- gas-phase dipolar dissociation e⁻ + Ir(CO)(NH3) → Ir(CO)⁻ + NH3⁺ + e⁻: CCSD(T)//ωB97X-D3(BJ) (remark: not checked against measurements; includes a large, rough spin-orbit shift) thermochemical threshold Eth(0 K) 10.48 eV
- porous organosilicate glass (SiCOH) with two methyl groups to three Si (modelled as Si27C18O45H54), reaction Si-CH3 + NH3 → Si-NH2 + CH4 of one molecule with one Si-CH3 bond, mean over 3 typical bonds: PBE0-D3(BJ) on r2SCAN+rVV10 geometries (remark: barely checked against measurements; the glass is a bond-switching model; probably about 0.2 eV too low, to judge by coupled cluster on molecules) relative TS energy ΔETS (w.r.t. the gas-phase reactant and guest-free glass) 2.23 eV, activation energy Ea from the lowest-energy pre-reaction state at the bond 2.56 eV
- gas-phase oxidative addition Ir(MeCp) + CH3OH → IrH(CH3O)(MeCp): CCSD(T)//ωB97X-D3(BJ) (remark: the same calculation in ωB97M-V missed its lab check on activation energies; strong spin-orbit coupling is left out; its basis overbinds saddles with such heavy atoms, so the barrier is probably too low) enthalpy barrier at 298 K with respect to the free reactants on the singlet potential energy surface -85.8 kJ mol⁻¹
- an adatom of Pd on free-standing monolayer 2H-MoS2: HSE06 (remark: such sites, shapes and spins missed their lab check) spin magnetic moment per supercell, charge state +1 1 μ_B, nearest-neighbour Pd–S distance in charge state +1 2.38 Å, height of the Pd atom above the outermost atomic plane (q = +1) 1.38 Å, Bader (QTAIM) charge of the Pd atom, q = +1 0.30 e, spin magnetic moment per supercell, charge state 0 0.0 μ_B, nearest-neighbour Pd–S distance in charge state 0 2.33 Å
- CH3Cl/Ir(111): detailed balance with unit sticking on r2SCAN+rVV10//rev-vdW-DF2 (remark: the same calculation in rev-vdW-DF2 missed its lab check on binding energies) desorption rate constant at 200 °C, log10(k/s⁻¹) 7.9, desorption rate constant at 300 °C, log10(k/s⁻¹) 9.1, desorption rate constant at 400 °C, log10(k/s⁻¹) 10.0
- α-quartz SiO2 (P3221), C(O)–As(Si) complex, charge 0, spin 1/2, about C1 symmetry, nucleus: O with 1 Si at 1.61 Å and 1 As at 1.79 Å, 2.67 Å from the atom with the most spin: r2SCAN on HSE06 geometries e²qQ/h for ¹⁷O -6.09 MHz, spin-up minus spin-down electron count in the atom's Voronoi cell 0.019 electrons
- InN, indium monovacancy (V_In), charge -3: r²SCAN (remark: a lower structure may have been missed; this charge state may not be the stable one) radial distance r from the vacancy site to each of the 3 nearest N atoms 2.30 Å, vacancy–N distance (4th nearest N atom) 2.91 Å
- GaSe monolayer, free-standing, with one top-side Se point vacancy and one Cr atom: RPBE on r2SCAN+rVV10 geometries (remark: not checked against measurements; a trap on the path costs more to leave; from below, a trap on the path costs more to leave; the highest hop lies on one face, not in the crossing; leaving the opening costs more) energy barrier for penetration through the sheet from above, measured from the landing site 1.20 eV, through-sheet diffusion barrier from below, starting at the landing site 0.29 eV
- a free-standing (010) film of 4 cation layers cut from polar orthorhombic (Pca21) ZrO2, polar axis c, with 2 × (O replaced by 2 F) on each face per 27 Å² cell: PBEsol on r2SCAN+rVV10 geometries (remark: not checked against measurements; it may have no barrier to the lower form; only metastable) γ_surf (mean of both faces, relative to the crystal and free HF and H2O at 0 K) -0.92 J/m^2, energy with respect to the bulk monoclinic (P21/c) phase and isolated HF and H2O molecules at 0 K -334.3 meV per cation, ΔE_rxn per O exchanged for 2 F (clean-slab reference, HF consumed, H2O formed, negative if favored) -2.188 eV, absolute difference in E_vac between the top and bottom surfaces 1.63 eV
- oxygen substituting for boron next to an adsorbed hydrogen atom in suspended monolayer h-BN: r2SCAN+rVV10 most stable charge state for EF at midgap 0.00 e
- β-Si3N4, Ag(Si), net spin 2 μB at charge -1 and 1 μB at charge -2: r²SCAN total mass-weighted distortion ΔQ (-1/-2) 1.36 amu^½ Å, max. atomic displacement, -1/-2 0.11 Å
- freestanding (100)-oriented Hf0.5Zr0.5O2 thin film 6 cation layers thick, cut from the ferroelectric orthorhombic Pca2_1 phase, polar axis c, Hf and Zr in alternate planes, at +3% biaxial strain, bare: r2SCAN+rVV10 (remark: not checked against measurements; it may have no barrier to the lower form; only metastable; the k-mesh can miss a band edge) IP of the P+ surface 7.47 eV, VBM depth below the vacuum level of the negative polar face 6.99 eV, electron affinity (EA) on the face with positive polarisation charge 3.94 eV, electron affinity E_vac − EC on the side with negative bound polarization charge 3.45 eV, calculated band gap Eg (counting any surface states) 3.54 eV
- gas-phase dissociation c-C4HF7⁻ (much stretched) → c-C4F7⁻ + H, parent molecule: heptafluorocyclobutane: ωB97M-V//ωB97X-D3(BJ) (remark: not checked against measurements) ΔE_diss(0 K) 1.44 eV
- AlN, C(Al), charge -2, spin 1/2, about Cs symmetry, nucleus: Al with 4 N at 1.83 to 1.91 Å, 4.39 Å from the atom with the most spin: PBEsol on HSE06 geometries (remark: this charge is never the stable one) aluminum-27 nuclear quadrupole coupling eQV_zz/h 3.36 MHz, spin-up minus spin-down electron count in the atom's Voronoi cell 0.004 electrons
- Ni(111) with adsorbed cyclo-CH(O)CHCHCHCH: RPBE//rev-vdW-DF2 (remark: the same calculation in rev-vdW-DF2 missed its lab check) formation energy referenced to gas-phase H2O, CH4 and H2 7.54 eV
- wurtzite BeO, N(O): HSE06 (remark: not checked against measurements) ZPL (e⁻ capture at q = 0) 6.88 eV, Franck-Condon shift dFC for capture of an electron by a center of charge 0 1.71 eV, average phonon energy ⟨ħω⟩ for electron trapping at a defect of charge 0 104 meV, Huang–Rhys factor S (lower bound, electron capture, q = 0) 16.3, classical energy barrier to non-radiative electron capture by the defect in charge state 0 3.93 eV, luminescence peak if a centre of charge 0 captures an electron radiatively 5.18 eV
- hexagonal MoP (P-6m2), suspended (10-10)-oriented film, 1.12 nm in thickness,, 8 atomic layers, unlike faces with the top one P-terminated, with 9.7 N atoms/nm² adsorbed in an ordered layer on the top face, 300 K, current along [1-210]: r²SCAN (remark: not checked against measurements; the adsorbed layer is unstable against desorbing as molecules) width-normalized ballistic conductance 8.10 G₀/nm, Sharvin conductance per unit cross section GSh/A 0.560 ×10¹⁵ S/m², ballistic G/A as a fraction of the bulk value 0.934, conductivity relative to bulk at the same constant relaxation time 0.728, G_bal/G_bal,clean along the same crystal direction 1.01
- Si0.5Ge0.5(100)-(2×1) surface with one H on each dimer atom, after Cl has replaced 6.5 H per nm², 1.23 nm² cell: HSE06//r2SCAN+rVV10 (remark: one random arrangement of the alloy; r2SCAN+rVV10 missed its lab check on level shifts) shift of the vacuum level from the unmodified surface, relative to the potential deep in the slab 1.44 eV
- amorphous InGaZnO_x (In/Ga/Zn molar ratio 2/2/1), In atom (bonded to 6 O at 2.07 to 2.31 Å), defect-free, quenched sample 2: LAK on r2SCAN geometries (remark: such values missed their lab check, which had only other elements; a learned potential made the glass) ¹¹⁵In quadrupolar coupling constant C_Q 152 MHz
- freestanding WS2 monolayer with adsorbed SiCl4, coverage 0.72 per nm², intact: r2SCAN+rVV10 net atoms-in-molecules (Bader) charge on the adsorbate -0.01 e, vacuum level shift ΔE_vac due to adsorption -0.05 eV
- a-HfO2 with 6.7 F/nm², reaction Hf* + F* + HI(g) → HfI* + HF(g) at a top Hf atom (originally bonded to 5 F and 1 O), 1.19 nm² cell: ωB97M-V//r2SCAN+rVV10 (remark: not checked against measurements; one patch of a glass that a learned potential made; the surface is metastable, as it has a lower form) ΔE of ligand uptake 0.22 eV
- C (Fd-3m), F on C's site, charge -1, spin 1, about C3v symmetry, nucleus: C with 4 C at 1.54 to 1.55 Å, 2.51 Å from the atom with the most spin, mean of 3 alike: r2SCAN on HSE06 geometries spin-up minus spin-down electron count in the atom's Voronoi cell 0.014 electrons
- (110) face of Mo carrying half a monolayer of O adatoms in threefold hollows with 2×1 periodicity, following adsorptive uptake of 14.3 F per nm², removal of one surface atom as MoOF4(g), 1.12 nm² cell: RPBE//r2SCAN+rVV10 (remark: not checked against measurements; a rebuilt layer, which a real surface needn't reach; an upper bound) energy required for removal at the least strongly held site found, any ligands being taken from the surface 0.57 eV
- aqueous conversion of [WO2(HPO4)(H2PO4)(OH)(H2O)]²⁻ (distorted octahedral, singlet, ligand bound by 2 phosphoryl O, protonated at phosphoryl O ×3) to [WO2(HPO4)2]²⁻ (octahedral, singlet, ligand bound by 4 phosphoryl O, protonated at phosphoryl O ×2), balanced by liquid water; ligand, in any protonation state: phosphate: ωB97M-V/SMD//B3LYP-D4 with no outer waters (remark: not checked against measurements) standard Gibbs free energy change at 25 °C 0.7 kJ mol⁻¹